| Compound | Symmetry | Functional | Pd-site Vzz [×10²¹ V/m²] | Electric field gradient asymmetry η at the palladium nucleus | Magnitude of e²qQ/h at the Pd site [MHz] | Highest nuclear quadrupole resonance frequency of palladium [MHz] |
|---|---|---|---|---|---|---|
| Ba2RhPdIn6 | Immm, orthorhombic | r2SCAN | -0.94 | 0.07 | 15.0 | 4.49 |